MN12-SX run on orthorhombic MoW2Si6 [#21] finished: calculated smallest direct gap = 1.029 eV
DFT-r2SCAN run on rhombohedral TaTlF6 [#166] finished: mean electronic relative permittivity = 2.458, long-wavelength refractive index (mean over directions) = 1.568, birefringence (extraordinary less ordinary index) = 0.030
DFT-HSE06 run on tetragonal ordered Sc0.5Al0.5N [#141], +1.5% biaxial strain in the (001) plane, other dimensions held finished: calculated smallest direct gap = 2.183 eV
optB88-vdW run on monoclinic ordered HfS1.5Se0.5 [#6] (remark: doubtful: it includes the strain energy of another functional's geometry) finished: formation energy = -1.69 eV/atom
DFT-PBEsol run on trigonal SnNaAs [#156] finished: bulk modulus = 29 GPa
DFT-PBEsol run on hexagonal Ga3Ru2Sr [#191] finished: formation energy = -0.30 eV/atom
DFT-r2SCAN run on orthorhombic ordered Ta1.5Nb2.5Au [#38] finished: mean distance from Nb to its 14 nearest neighbours = 3.043 Å
DFT-r2SCAN run on Ru2IrNi2Al5 [P4mm], +3% uniaxial strain along [100], other dimensions held finished: density of states within about 0.2 eV of the Fermi level = 0.399 states/eV per atom, energy relative to the unstrained cell = 10.72 meV/atom, uniaxial stress, positive in tension = 8.709 GPa
DFT-PBEsol run on Mo4SnGeC2 [P-6m2], on the lattice of Mo4AlGeC2 finished: resistivity from phonons at 300 K (in the basal plane) = 26.44 μΩ cm, resistivity from phonons at 300 K (along c) = 114.6 μΩ cm, electron-phonon coupling constant λ = 0.696, electrons' mean free path at 300 K = 3.212 nm
DFT-r2SCAN run on Nb2S5 [C2/m] finished: density of states within about 0.2 eV of the Fermi level = 0.043 states/eV per atom
HSE12s run on Ni2AuPb [P4/mmm] finished: lowest optical phonon at the zone centre (negative if imaginary) = 59.13 cm⁻¹
DFT-r2SCAN run on tetragonal Cu2Sc2Sr3O5Se2 [#139] finished: lattice constant a = 4.100 Å, lattice constant c = 26.68 Å, density = 5.316 g/cm³, mean distance to the nearest neighbour = 2.301 Å
DFT-HSE06 run on monoclinic PbBa2GeO6 [#4] finished: calculated band gap = 3.24 eV
DFT-HSE06 run on trigonal TiTa2Si2C5 [#156], -4.5% biaxial strain in the (11-20) plane finished: volume = 11.7 Å³/atom
DFT-r2SCAN run on Ga4P2AsSb [P3m1] (remark: without LO-TO splitting) finished: highest zone-center phonon = 367 cm-1
DFT-HSE06 run on rhombohedral HfGaInMgO6 [#146] (remark: doubtful: it includes the strain energy of another functional's geometry) finished: energy of mixing from MgGa2HfO6 and MgIn2HfO6 in the R3 structure = 14.50 meV/atom